Computed values

1. non-centrosymmetric orthorhombic HfO2 (Pca2_1) with a cation-site Al fraction of 12.5%, a compensating O-site vacancy fraction of 3.12% and dopant clustering on adjacent sites, stress-free, Hf28Al4O62 cell, uniform polarization reversal through the tetragonal structure: DFT (LDA) (remark: not checked against measurements; the tetragonal structure is distorted) switching barrier 60.9 meV per formula unit, energy of the reversed state relative to the start, with the dopants left in place 48.7 meV per formula unit, spontaneous polarization (half the charge switched along c) 44.9 μC/cm²